| Crystal | System | Functional | Remark | Result |
|---|---|---|---|---|
| hydrogenated amorphous silicon carbon nitride (SiCN:H) with 39 at.% H (model composition Si36N22C28H54) | reaction Si-CH3 + H2 → Si-H + CH4 of one molecule with one Si-CH3 bond, attack on Si bonded to 2 N and 2 C, cleaving one typical 1.87 Å bond to C that carries 3 H and 1 Si, at 107°, 111° and 115° to that bond | r2SCAN+rVV10 | this method missed its lab check on reaction energies; the glass is a bond-switching model | E_products − E_reactants (free molecule and empty glass as reactants, byproduct removed to the gas phase) -0.19 eV |
| the reaction AlH(CH3)2Br* → Al(CH3)2Br* + H* on Al-terminated γ-TiAl(110) | - | RPBE//rev-vdW-DF2 | this method puts whole depositions too far uphill; a bond is so stretched that an adsorbate may be little more than its pieces | reaction energy with each species adsorbed separately -0.56 eV |